Computed values

GGA-PBEsol run on Cl-substituted Al site at the metastable Al-terminal θ-CuAl2(001)–N-terminal WC-type TaN(0001) coincidence-lattice interface, areal solute density 1/1.08 nm⁻², commensurate 3:15 surface cells, θ = 15°, ε(TaN) = 0.1%, -3.7% (remark: not checked against measurements; an idealized interface, with no sites tried inside the TaN; the clean interface may be only metastable; may depend strongly on the coverage; a lower structure may exist; the solute relaxes over 1 Å off that site) finished: E_seg,min (from a substitutional site in bulk CuAl2, negative if bound) = -0.96 eV